First-principles data

| Compound | Space group | Case | Theory | Lowest optical phonon frequency at Γ (imaginary shown as negative) [cm⁻¹] |
|---|---|---|---|---|
| A7 Sb | - | - | PBE | 104.5 |
| NbAs | I4_1md | +2.4% axial strain in the [001] direction | SevenNet-l3i5 (machine-learned potential) | 126.5 |